Computed values

At the r2SCAN level, CsRb14Tl27 [P-62m] shows an electronic density of states N(E<sub>F</sub>) with SO coupling of 0.41 per eV per atom.
According to r2SCAN+rVV10, LaPd<sub>2</sub>Bi<sub>2</sub> [P4/nmm, No. 129] has an electronic density of states N(E<sub>F</sub>) with SO coupling of 0.43 per eV per atom.